{"compound": "Zn3SSe2", "space_group": "Immm", "method": "PBEsol", "volume [Å³ per atom]": 17.4}